First-principles data

Ba2AlNbO6 (space group No. 164) by r2SCAN → formation enthalpy -3.22 eV per atom
BaMn2Bi2 (space group No. 164) by r2SCAN → formation enthalpy -0.50 eV per atom
Zr8Zn (space group No. 189) by r2SCAN+rVV10 → formation enthalpy 0.04 eV per atom
Ca2CuSi3 (space group No. 44) by r2SCAN → formation enthalpy -0.47 eV per atom
MgAl2B4 (space group Immm) by PBEsol → formation enthalpy -0.10 eV per atom
Na2CdSiS4 (space group No. 82) by r2SCAN → formation enthalpy -1.08 eV per atom
KLiHgS2 (space group No. 156) by r2SCAN → formation enthalpy -1.00 eV per atom
RbLi4Sb4 (space group Immm) by r2SCAN+rVV10 → formation enthalpy -0.47 eV per atom